First-principles data

Crystal & Method & Remark & Result \\
\hline
cubic LaZn (111) on top of cubic Mg2Si (111) & r²SCAN+rVV10 & - & d_min (film–substrate) 2.55 Å; dipole potential step across the interface 0.473 eV \\
P63mc InN(11-20) on P-3m1 Ba3MgNb2O9(10-12) & r²SCAN+rVV10 with HSE06 band edges & - & valence band discontinuity ΔE_v (positive if higher in the film) 1.71 eV; conduction band discontinuity ΔE_c (positive if higher in the film) -1.86 eV \\
cubic BAs (110)/orthorhombic LaLuO3 (100) interface & r²SCAN+rVV10 with HSE06 band edges & - & valence band discontinuity ΔE_v (positive if higher in the film) 3.61 eV; conduction band discontinuity ΔE_c (positive if higher in the film) -1.19 eV \\
R-3c LaCuO3(10-14) on Pm-3m SrTiO3(110) & r²SCAN+rVV10 with HSE06 band edges & this method failed a lab check: a barrier's change between two metals on one substrate & n-type SBH 1.86 eV; p-type SBH 1.47 eV \\
cubic Ta (100) on top of orthorhombic Ba3GeO (010) & r²SCAN+rVV10 & - & d_min (film–substrate) 1.92 Å; dipole potential step across the interface 1.91 eV \\
hexagonal Mg (0001) on top of orthorhombic Nb5B6 (010) & r²SCAN+rVV10 & - & work of separation per unit area 2.77 J/m^2; d_min (film–substrate) 2.74 Å; interfacial contact potential -0.147 eV \\
rhombohedral Bi (0001) on top of rhombohedral KSmS2 (10-11) & r²SCAN+rVV10 & this method failed a lab check: work of separation & work of separation per unit area 0.276 J/m^2 \\
Ta/Ge (001) Schottky contact & r2SCAN & - & interfacial energy γ 0.639 J/m^2 \\